DFT results

formula	space group	case	theory	remark	formation energy [eV]	measured
diamond cubic Si	Fd-3m	neutral Si vacancy, 32-atom cell, from the pure elements	SCC-DFTB (tight binding)	doubtful	4.49	Si (Fd-3m): vacancy formation energy 3.6 eV (EPR)